magnesium zinc oxide MgZn5O6 (space group P3m1)
functional: GGA-PBE
average electron effective mass: 0.20 mₑ